r2SCAN+rVV10 gives the neutral V(C) defect (next to 1 Fe) in FeY₂C₂ in C2/m (30-atom supercell, elemental reference states) (remark: doubtful: it includes the strain energy of another functional's geometry) an energy of formation of 1.29 eV.
DFT-LDA gives the neutral Hᵢ defect in SnCd₄GeO₈ in C2/m (28-atom supercell, elemental reference states) (remark: doubtful: it includes the strain energy of another functional's geometry) an energy of formation of -0.40 eV.
DFT (PBEsol) predicts that the neutral Bi(Co) defect in BiCo₂O₆ in P3̄1m (27-atom supercell, elemental reference states) (remark: doubtful) has an energy of formation of 1.61 eV.
HSE06+D3(BJ) gives the neutral Teᵢ defect in Sn₂Hf₃Se₅Te₅ in P1 (30-atom supercell, elemental reference states) (remark: doubtful: it includes the strain energy of another functional's geometry) an energy of formation of 1.05 eV.
r2SCAN-L predicts that the neutral Cᵢ defect in Mo₂W₃NbC₃ in P3m1 (36-atom supercell, elemental reference states) (remark: doubtful: it includes the strain energy of another functional's geometry) has an energy of formation of 0.85 eV.
DFT (PBEsol) predicts that the neutral Snᵢ defect in SnPdTe₄ in P2/m (24-atom supercell, elemental reference states) has an energy of formation of 1.27 eV.
r2SCAN meta-GGA gives the neutral Hᵢ defect in In₆N₅As in Cm (36-atom supercell, elemental reference states) an energy of formation of 0.28 eV.
r2SCAN meta-GGA predicts that the neutral V(O) defect in HfSrO₃ in R3̄ (30-atom supercell, elemental reference states) has an energy of formation of 7.01 eV.
SCAN+rVV10 gives the neutral Agᵢ defect in AlCr₄AgS₈ in F4̄3m (28-atom supercell, elemental reference states) (remark: not the ground state; doubtful: it includes the strain energy of another functional's geometry) an energy of formation of 2.55 eV.
DFT-LDA predicts that a neutral Ni-on-Fe antisite in Hf3Fe2Ni in P4/mmm (24-atom cell, from the pure elements) (remark: doubtful: it includes the strain energy of another functional's geometry) has an energy of formation of -0.04 eV.
PET-OMat-S (machine-learned potential) gives a neutral N vacancy in HfZrN2 in P-6m2 (48-atom cell, from the pure elements) an energy of formation of 3.42 eV.
r2SCAN meta-GGA gives the neutral Si(Ru) defect (14-fold site) in Ru₅WSi₄ in P4/mmm (40-atom supercell, elemental reference states) an energy of formation of 4.09 eV.
DFT-LDA gives a neutral U vacancy in UPdSn in P63/mmc (36-atom cell, from the pure elements) (remark: doubtful: it includes the strain energy of another functional's geometry) an energy of formation of 0.91 eV.
DFT (PBEsol) gives the neutral V(O) defect in BaLiOH in P4/nmm (32-atom supercell, elemental reference states) an energy of formation of 6.39 eV.
r2SCAN meta-GGA predicts that the neutral V(Cd) defect (site 3 of 5) in ZnCd₅STe₅ in P3m1 (36-atom supercell, elemental reference states) has an energy of formation of 2.94 eV.
DFT (PBEsol) gives the neutral In(P) defect (site 2 of 3) in In₂PAs in Pm (24-atom supercell, elemental reference states) (remark: doubtful) an energy of formation of 1.97 eV.
DFT-LDA predicts that a neutral Pt-on-Ni antisite (site 2 of 3) in Ru3PtNi3Ge4 in P3m1 (33-atom cell, from the pure elements) (remark: doubtful: it includes the strain energy of another functional's geometry) has an energy of formation of 0.27 eV.
HSE06 hybrid DFT gives the neutral V(Cs) defect in TiNaCs₂F₆ in Fm3̄m (30-atom supercell, elemental reference states) (remark: doubtful: it includes the strain energy of another functional's geometry) an energy of formation of 2.65 eV.
HSE06 hybrid DFT gives the neutral V(Se) defect (site 2 of 4) in CrPSe₄ in P1̄ (36-atom supercell, elemental reference states) (remark: doubtful: it includes the strain energy of another functional's geometry) an energy of formation of 0.82 eV.
HSE06 hybrid DFT predicts that a neutral Zn-on-La antisite in La2RuZn3 in R-3m (24-atom cell, from the pure elements) (remark: doubtful: it includes the strain energy of another functional's geometry) has an energy of formation of 0.30 eV.
r2SCAN meta-GGA predicts that the neutral V(Br) defect (next to 3 Fe) in FeMnBr₄ in R3̄m (24-atom supercell, elemental reference states) (remark: doubtful: it includes the strain energy of another functional's geometry) has an energy of formation of 1.96 eV.
HSE06 hybrid DFT predicts that a neutral La vacancy (3-fold site) in La5Si2Te in Fmmm (32-atom cell, from the pure elements) (remark: doubtful: it includes the strain energy of another functional's geometry) has an energy of formation of 1.19 eV.
r2SCAN+D3(BJ) predicts that the neutral Tiᵢ defect in Sn₃TiS₆Se₂ in P3̄m1 (36-atom supercell, elemental reference states) (remark: doubtful: it includes the strain energy of another functional's geometry) has an energy of formation of -1.40 eV.
r2SCAN meta-GGA gives the neutral V(Sr) defect in BiAuSr in P6₃/mmc (24-atom supercell, elemental reference states) an energy of formation of 3.50 eV.
r2SCAN+SOC gives the neutral Ru(Al) defect (site 1 of 2) in Al₄Ru₅Ti in P4/mmm (40-atom supercell, elemental reference states) (remark: doubtful: it includes the strain energy of another functional's geometry) an energy of formation of 2.25 eV.
MACE-MPA-0 (machine-learned potential) predicts that the neutral Pd(Al) defect in AlPd₇ in Fm3̄m (32-atom host supercell, Al-rich regime) has an energy of formation of 2.77 eV.
r2SCAN meta-GGA gives a neutral Al interstitial in InGa2AlO6 in R-3 (40-atom cell, from the pure elements) an energy of formation of 1.01 eV.
PET-MAD-S 1.6 (machine-learned potential) predicts that the neutral Pt(Zr) defect in Pt₅ZrAs in P4/mmm (28-atom supercell, elemental reference states) has an energy of formation of 4.49 eV.
r2SCAN meta-GGA gives the neutral V(As) defect (site 1 of 6) in Ga₈PAs₆Sb in Pm (32-atom supercell, elemental reference states) an energy of formation of 3.24 eV.
HSE06 hybrid DFT predicts that the neutral Liᵢ defect in RbAsO₂ in Pbcm (32-atom supercell, elemental reference states) (remark: doubtful: it includes the strain energy of another functional's geometry) has an energy of formation of 1.35 eV.
r2SCAN meta-GGA gives the neutral V(O) defect (3-fold site) in AlLuO₃ in Imma (40-atom supercell, elemental reference states) an energy of formation of 7.12 eV.
SCAN+rVV10 gives the neutral V(Se) defect (next to 3 Bi) in a sheet of BiAsSe₃ (45-atom supercell, elemental reference states) (remark: doubtful: it includes the strain energy of another functional's geometry) an energy of formation of 1.05 eV.